Computed values

a t-Hf$_{0.5}$Zr$_{0.5}$O$_2$ (112) slab in vacuum (P42/nmc, 3 cation layers) (Miller indices refer to a 3.6 × 3.6 × 5.2 Å cell, alternating Hf and Zr planes, clean surfaces, symmetry-constrained) was studied in LDA on r²SCAN+rVV10 geometries (remark: not checked against measurements; keeps its phase only while its symmetry is held), where its specific surface energy (mean of both faces) equals 2.03 J m⁻², its total energy relative to the bulk m-phase (P21/c) equals 1634.5 meV per cation and its size of the vacuum-level shift from one face to the other equals 0.00 eV.